Computed values

formula, space group, case, functional, remark, result
amorphous 4:2:3 indium-gallium-zinc oxide, -, "O atom (bonded to 2 In, 1 Ga and 1 Zn; 2.88 Å from the defect) at an O vacancy holding one H (charge +1; as H on metal; the missing O was bonded to 1 In, 1 Ga and 1 Zn; nearest metals Ga at 1.8 Å, In at 2.1 Å, Zn at 2.4 Å, In at 3.2 Å and Zn at 3.3 Å)", DFT-r2SCAN, "not checked against measurements; a learned potential made the glass; without the cell's charged background, about 0.2 eV higher per unit of positive charge; with the core hole its sign may differ", initial-state O 1s binding-energy shift (relative to its element's mean in the defect-free film) 0.64 eV; initial-state O 1s binding-energy shift (relative to the same atom without the defect) 0.13 eV
amorphous-phase InGaZnO₄, -, "Zn atom (bonded to 4 O; 3.87 Å from the defect) at an O vacancy holding one H (charge -1; as H on metal; the missing O was bonded to 1 In, 1 Ga and 2 Zn; nearest metals Ga at 1.7 Å, Zn at 2.0 Å, Zn at 2.4 Å, In at 3.1 Å and Ga at 3.2 Å)", HSE06 on r²SCAN geometries, "such values missed their lab check; a learned potential made the glass; it may ionize in a larger cell; metals trap two of the electrons, and in HSE06 such forms are almost never as stable as charge +1", quadrupole coupling C_Q of ⁶⁷Zn 22.0 MHz
initially clean amorphous Al₂O₃ after adsorption of 9.9 HF/nm², -, "reaction HF(g) → HF(surface, split or whole), surface area of 1.11 nm² per cell", HSE06//r²SCAN+rVV10, "not checked against measurements; a rebuilt layer, which a real surface needn't reach; one patch of a glass that a learned potential made; the slab may be too thin", mean reaction energy (from zero up to this coverage) -1.37 eV; mean reaction energy (from 7.2 per nm² up to this coverage) -1.14 eV
polar orthorhombic (Pca21) ZrO2 with Sr on 3.12% of the cation sites and compensating vacancies on 1.56% of the O sites, -, "stress-free, one quasi-random Zr31SrO63 cell, uniform polarization reversal through the tetragonal structure", DFT-r2SCAN, the same calculation in r2SCAN+rVV10 missed its lab check; real films switch at far lower fields, intrinsic coercive field from the path's steepest slope (forward) 8.0 MV/cm; intrinsic coercive field from the path's steepest slope (backward) 4.5 MV/cm
fragmentation of adsorbed SiHN(CH₃)₂ into N(CH₃)₂ and SiH adspecies on Si-terminated CoSi₂(111), -, -, RPBE//rev-vdW-DF2, -, activation barrier from the adsorbed reactant 0.24 eV
non-crystalline SiCN hydrogenated to 39 at.% H (cell formula Si₃₆N₂₂C₂₈H₅₄), -, "reaction Si-N + CH3OH → Si-OCH3 + H-N of one molecule with one Si-N bond, single bond of length 1.75 Å chosen for a low saddle-point energy, nearest neighbours 1 H and 3 N for the attacked Si and 3 Si for the leaving N, angles to the bond at the latter 113° and 122°", transition-state theory on r²SCAN+rVV10, not checked against measurements; the glass is a bond-switching model; may be several orders of magnitude too high; the highest of 2 saddles; no tunnelling or back reaction, "log10 of the rate constant in s⁻¹ (once the molecule is beside the bond, 25 °C) -3.2; log10 of the rate per bond in s⁻¹ (in equilibrium with the gas at 1 bar, 25 °C) -3.2"
nickel monosilicide, #62, "vacancy-assisted Ru migration, Ni-substitutional, in a pair with V_Ni, axes chosen so that c > a > b", PBEsol on r²SCAN geometries, not checked against measurements, solute-vacancy binding energy (positive if they attract) 0.08 eV
amorphous 3:1:2 indium-gallium-zinc oxide, -, "In atom (bonded to 5 O; to 6 O without the defect; 2.26 Å from the defect) at an O vacancy holding one H (charge -1; as H on metal; the missing O was bonded to 2 In and 1 Ga; nearest metals In at 2.0 Å, In at 2.3 Å, Ga at 2.4 Å, Ga at 3.0 Å and Zn at 3.5 Å)", LAK on r²SCAN geometries, "such values missed their lab check, which had only other elements; a learned potential made the glass; metals trap two of the electrons, and in HSE06 such forms are almost never as stable as charge +1", quadrupole coupling C_Q of ¹¹⁵In 316 MHz
Pd solute atom at the [001] symmetric tilt Σ5 (210) grain boundary in face-centred cubic Cu, -, solute concentration at the boundary of 1 atom/0.86 nm², DFT-r2SCAN, only its sign was checked against measurements, Rice-Wang change in the work of separation per solute atom (negative if embrittling) (solute at its most stable site on either fracture surface) 0.24 eV; change in the work of separation per area (solute at its most stable site on either fracture surface) 0.04 J/m²
SiH₄ adsorbed on fluorinated bixbyite Y₂O₃(111) with 9.3 F per nm², -, "adsorbed as the whole molecule, 0.52 per square nanometre", HSE06-D3//r²SCAN+rVV10, not checked against measurements; one of several forms of this termination, adsorption energy (negative if bound) -0.50 eV
substitutional V at the Mo site in freestanding monolayer 2H-MoS₂ under 2% biaxial tensile strain, -, -, dielectric-dependent range-separated hybrid r²SCAN, such values missed their lab check, transition level above valence band (0/-1) 0.94 eV; transition level below conduction band (0/-1) 1.29 eV; transition level relative to the vacuum level (0/-1) -5.56 eV
the aqueous reaction HF + SiH(GeH3)2(SiH3) → SiHF(GeH3)(SiH3) + GeH4, -, "undissociated molecules at 1 mol/L in pure water, no explicit solvent", ωB97M-V/C-PCM//B3LYP-D4, checked against only a few measurements, Gibbs energy of reaction at 25 °C -80.3 kJ/mol
antiferrodistortive STO, -, "W atom occupying a Ti lattice site (W(Ti)), charge +2, atom: O with 1 W at 1.91 Å, 1 Ti at 2.08 Å and 4 Sr at 2.72 to 2.92 Å, 1.9 Å from the defect", PBEsol ΔSCF on r²SCAN geometries, such values missed their lab check, core-level O 1s binding-energy shift (relative to the same site in the perfect crystal) 0.62 eV; core-level O 1s binding-energy shift (relative to the mean over O's sites in the perfect crystal) 0.62 eV
L12 Ir₃Ti, #221, cell and coordinates from the r²SCAN meta-GGA, LAK + Boltzmann transport with a constant mean free path, the same calculation in r2SCAN missed its lab check, ordinary weak-field Hall coefficient at 295 K (negative if electron-like) 1.85 ×10⁻¹⁰ m³/C
the aqueous half-reaction [Ru(OH)2(H2O)4]⁺ + H⁺ + e⁻ ⇌ [Ru(OH)(H2O)5]⁺, -, -, r²SCAN-D4/SMD//B3LYP-D4 with no outer waters, the same calculation in ωB97M-V/SMD missed its lab check; the method's mean absolute error on like measurements is 0.26 V, standard reduction potential vs SHE -0.52 V
cyclo[C(C(CH₂)(CH₃))CHCHC(CH₃)CHCH](ads) + O(ads) → cyclo[C(C(CH)(CH₃))CHCHC(CH₃)CHCH](ads) + OH(ads) on Ru(101̄1), -, -, optB88-vdW//rev-vdW-DF2, not checked against measurements, reaction energy (each species adsorbed separately) 0.40 eV
AuLaGe, #186, cell and coordinates from the r²SCAN meta-GGA, HSE06 + Boltzmann transport with a constant mean free path, not checked against measurements, "transverse orbital magnetoresistance Δρ/ρ (averaged over three axes, with field times mean free path at 100 T nm) 1.4 %; transverse orbital magnetoresistance Δρ/ρ (averaged over three axes, with field times mean free path at 1000 T nm) 88 %; longitudinal orbital magnetoresistance Δρ/ρ (averaged over three axes, with field times mean free path at 100 T nm) 0.033 %; longitudinal orbital magnetoresistance Δρ/ρ (averaged over three axes, with field times mean free path at 1000 T nm) 0.72 %"
dissociation of adsorbed CH₃CH₂CH₃ into adsorbed CH₃CH₂CH₂ and H on Mo(321), -, -, harmonic transition-state theory on RPBE//rev-vdW-DF2, -, "log10 of the backward rate constant in s⁻¹ (300 °C, per site at unit coverages) 0.6; log10 of the reaction probability per collision from the gas (300 °C) -10.1"
GaNiZr, #189, cell and coordinates from the r²SCAN meta-GGA, HSE06 + Boltzmann transport with a constant mean free path, not checked against measurements, "transverse orbital magnetoresistance Δρ/ρ (averaged over three axes, with field times mean free path at 100 T nm) 0.53 %; transverse orbital magnetoresistance Δρ/ρ (averaged over three axes, with field times mean free path at 1000 T nm) 34 %; longitudinal orbital magnetoresistance Δρ/ρ (averaged over three axes, with field times mean free path at 100 T nm) 0.32 %; longitudinal orbital magnetoresistance Δρ/ρ (averaged over three axes, with field times mean free path at 1000 T nm) 19 %"
AlIr, #221, "nitrogen trapped by the iridium vacancy, N coordinated by 4 Al and 1 Ir", DFT-r2SCAN, "the real crystal is probably full of vacancies, unlike this ideal one", shortest N-Al distance 1.94 Å; shortest N-Ir distance 2.08 Å; distance of N from the nearest ideal Ir site (a vacated one) 1.20 Å
ceria (cerium dioxide), -, As atom occupying an O lattice site (As(O)), DFT-HSE06, this charge state isn't settled, "distance from the As atom to its nearest neighbour, O (charge +1) 1.85 Å; displacement of the As atom from the lattice site (charge +1) 0.30 Å; distance from the As atom to its nearest neighbour, Ce (charge -1) 2.61 Å; displacement of the As atom from the lattice site (charge -1) 0.00 Å"
"Si(111), with one H on each top Si atom, after replacing 5.2 H per nm² by F", -, "removal of one surface atom as SiF(g), 1.15 nm² cell", RPBE//r²SCAN+rVV10, not checked against measurements; an upper bound, "removal energy (at the easiest site found, with any ligands taken from the surface) 5.10 eV"
second transition state for Ge–O bond breaking in GeO₂ etching by liquid water (cluster model Ge(OH)₃-OGeH₃), -, "3 further explicit waters, in pure water, associative path; at this point: 2 H transfers", B3LYP-D4/C-PCM, -, Ge-O distance (bond to the leaving group) 1.816 Å; magnitude of the imaginary frequency 652 cm-1
amorphous In-Zn oxide (In:Zn = 1:3), -, "Zn atom (bonded to 4 O; to 5 O without the defect; 2.22 Å from the defect) at an O vacancy (charge 0; the missing O was bonded to 2 In and 2 Zn; nearest metals Zn at 1.6 Å, In at 2.0 Å, Zn at 2.2 Å, In at 2.6 Å and Zn at 2.7 Å)", DFT-r2SCAN, such values missed their lab check; a learned potential made the glass; it may ionize in a larger cell, quadrupole coupling C_Q of ⁶⁷Zn -12.9 MHz; field-gradient asymmetry η 0.82
α-quartz silicon dioxide, -, "pair made of an As atom occupying a Si lattice site and an O self-interstitial (As(Si)–Oᵢ), charge 0, spin 1/2, about C1 symmetry, nucleus: O with 1 As at 1.72 Å, part of the defect and with the most spin", DFT-HSE06, -, isotropic ¹⁷O hyperfine coupling a -32.9 MHz; axial ¹⁷O hyperfine coupling b (A∥ = a + 2b) -129 MHz; quadrupole coupling eQVzz/h of ¹⁷O 11.6 MHz; field-gradient asymmetry η 0.85; net spin on the atom (in its Voronoi cell) 0.829 electrons; net s spin on the atom (in its PAW sphere) 0.010 electrons
germanium at the coincidence-lattice interface of copper (111) with the (0001) face of β-phase Si₃N₄, -, "A = 0.50 nm² per solute, coincidence lattice of 9:1 surface meshes, azimuthal rotation 0°, Si₃N₄ strained by -0.3% and -0.3%", RPBE, "the same calculation in r2SCAN missed its lab check; an idealized interface, with no sites tried inside the Si3N4; the conductor would break within itself first; the fracture surfaces are metastable; includes a transfer of charge that parted faces wouldn't have", Rice-Wang change in the work of separation per solute atom (negative if embrittling) (solute on the Si3N4 fracture surface) 0.08 eV
cubic dysprosia, -, interstitial N atom (Nᵢ), DFT-HSE06, a lower state may be missing; this method missed its lab check on levels, zero phonon line (hole capture at charge -1) 2.95 eV; relaxation energy (hole capture at charge -1) 1.42 eV; mean phonon energy (hole capture at charge -1) 76 meV; lower bound on the Huang Rhys factor (hole capture at charge -1) 18.6; classical barrier to nonradiative capture (hole capture at charge -1) 0.41 eV; emission peak if radiative (hole capture at charge -1) 1.53 eV
orthorhombic Ni₃Sb, -, "(111) top surface, in-plane current perpendicular to [101̄], single crystal, fully diffuse surfaces, setting with a < b", r²SCAN + a Boltzmann size-effect model, not checked against measurements; its bulk resistivity comes from a calculation that missed its lab check, square-wire resistivity at 295 K (5 nm wide) 37.6 μΩ cm; square-wire resistivity at 295 K (10 nm wide) 25.4 μΩ cm; square-wire resistivity at 295 K (20 nm wide) 19.3 μΩ cm
amorphous 1:2:1 indium-gallium-zinc oxide, -, "O atom (neighbours Ga at 1.85 Å (which has 4 O), Zn at 1.95 Å (4 O), In at 2.09 Å (4 O); 3.35 Å from the defect) at an O vacancy (charge 0; the missing O was bonded to 1 In, 2 Ga and 1 Zn; nearest metals Ga at 1.6 Å, In at 1.6 Å, Zn at 1.9 Å, Ga at 3.2 Å and Ga at 3.2 Å)", r²SCAN ΔSCF, not checked against measurements; a learned potential made the glass; includes a lasting rearrangement of the glass, core-level O 1s binding-energy shift (relative to its element's mean in the defect-free film) -0.58 eV
"single Zn adatom on suspended graphene containing a H-passivated divacancy, one H on each of its 4 edge atoms", -, -, HSE06+rVV10 on r²SCAN+rVV10 geometries, the same calculation in r2SCAN+rVV10 missed its lab check, "binding energy (at its deepest site, against the free atom, positive if bound) 0.18 eV; energy relative to the free atom (at the transition state for passing through) 2.58 eV; energy relative to an adatom on the pristine sheet (at its deepest site) -0.03 eV; energy relative to an adatom on the pristine sheet (at the transition state for passing through) 2.73 eV"
non-crystalline Ga-Zn oxide of metal composition Ga:Zn = 1:2, -, "O atom (bonded to 1 Ga and 2 Zn; to 1 Ga and 3 Zn without the defect; 2.98 Å from the defect) at interstitial H (charge -1; as a hydroxyl; nearest metals Ga at 2.3 Å, Zn at 2.4 Å, Ga at 2.7 Å, Ga at 2.8 Å and Zn at 2.9 Å)", DFT-r2SCAN, "such values missed their lab check; a learned potential made the glass; metals trap two of the electrons, and in HSE06 such forms are almost never as stable as charge +1", quadrupole coupling C_Q of ¹⁷O 4.97 MHz; field-gradient asymmetry η 0.32
the reaction cyclo[CH2CH2CH2CH2CH2]* → cyclo[CH2CH2CH2CH2CH]* + H* on Si-terminated hexagonal MoSi2(10-11), -, -, RPBE//rev-vdW-DF2, "the barrier may be too low, as DFT didn't follow the whole path", energy of the transition state relative to the gas-phase reactant 2.01 eV